Computed values

crystal	system	theory	remark	result
hexagonal GaN (P63mc) with Cd substituting for 2.78% of the Ga atoms (1.2×10²¹ cm⁻³)	neutral dopants arranged periodically, fixed undoped r2SCAN cell, without spin-orbit interaction	LAK on r²SCAN geometries	not checked against measurements; its carriers are neither clearly free nor bound	shift of the conduction band minimum on doping, referenced to the host atomic cores 0.026 eV; spectral weight retained by the conduction band edge 99 %; CBM weight on Cd 1.6 %; E$_{c}$(minority spin) − E$_{c}$(majority spin) 0.021 eV
heavily doped InGaZnO$_{4}$ (R3m) in which 3.1×10²¹ tantalum atoms per cm³ replace 25% of the zinc atoms	periodically doped crystal, Ga and Zn segregated by layer, neutral dopants in a C$_{s}$ configuration, cell held at the pristine r2SCAN size and shape, no spin-orbit interaction	LAK on r²SCAN geometries	not checked against measurements; another form is close in energy, and other methods may prefer it	shift of the conduction band minimum on doping, referenced to the host atomic cores -0.136 eV; spectral weight retained by the conduction band edge 97 %; CBM weight on Ta 2.4 %; E$_{c}$(minority spin) − E$_{c}$(majority spin) 0.093 eV